First-principles data

LaHf2Cd3In6 (C2/m, No. 12) was studied in r²SCAN (remark: without LO-TO splitting), where its highest zone-center phonon frequency equals 187 cm-1.
RbTaSCl4 (C2, No. 5) (biaxially strained by -2% in the (010) plane) was studied in r²SCAN, where its lowest optical phonon at the zone centre (negative if imaginary) equals 46.05 cm⁻¹, its mean electronic relative permittivity equals 3.262 and its long-wavelength refractive index (mean over directions) equals 1.806.
CsCuC2 (P4/mmm, No. 123) was studied in vdW-DF3-opt2, where its volume equals 27 Å³/atom.
HfPtS3Se (Cm, No. 8) was studied in HISS, where its calculated smallest direct gap equals 2.304 eV.
Within WC, Cs2MoOF5 (I4mm, No. 107) is found to have a largest spin moment on one atom of 0.834 μB.
Within MACE-MPA-0 (machine-learned potential), AuCuGa (P3m1, No. 156) is found to have a volume of 16 Å³/atom.
Within GGA-PBEsol, ordered Sc0.4In0.2Al0.4N (R3m, No. 160) is found to have a bulk modulus of 220 GPa.
Measurements on TaC (Fm-3m) find an electron–phonon coupling constant of 0.62. B1 TaC was studied in r²SCAN (remark: doubtful), where its electron-phonon coupling constant λ equals 0.982 and its electrons' mean free path at 300 K equals 3.607 nm.